| Formula | Symmetry | Method | Density of states within about 0.2 eV of the Fermi level [states/eV per atom] |
|---|---|---|---|
| AlZrSc5Sn | Amm2 | DFT-PBEsol | 1.564 |